According to r²SCAN, Al2SrO4 [C2] has a static dielectric constant κ of 10.6.
According to r²SCAN, Hf8Ti3Ta5Al12 [P6mm] has an atomic volume of 17.6 Å^3/atom.